We ran band alignment (HSE06, as a correction to r2SCAN) on Bi2 La2 Mg3 Ni1 O24 Sr4 Ta4(1-11) in P-1 (against: InP) (remark: from the mean of two faces 1.3 eV apart; about 1.0 eV more on a face of like energy) and found that its ΔE_c relative to InP (HSE06) is 3.09 eV.